First-principles data

bare molybdenum(110) versus amorphous SiO2, OH coverage 4.1 nm⁻², initial uptake of Mo(CO)6 after the inhibitor 1,3-dimethylimidazol-2-ylidene (100 Pa; a layer with a one-molecule gap in each cell wherever it stays, which leaves SiO2 with none), precursor at 10 Pa
functional: transition-state theory on optB88-vdW//r2SCAN+rVV10 (no better than guessing on published processes)
remark: r2SCAN+rVV10 missed its lab check on sticking probabilities; first steps on ideal surfaces, not a film's selectivity; one patch of a glass that a learned potential made; the slab has a lower form; this approach missed its lab check on selectivity; uptake on Mo(110) is rough; uptake on SiO2 may be too high
log10 of the relative uptake rate on Mo(110) versus SiO2 at 150 °C: 7.1
log10 of the relative uptake rate on Mo(110) versus SiO2 at 250 °C: 6.6
log10 of the relative uptake rate on Mo(110) versus SiO2 at 350 °C: 6.2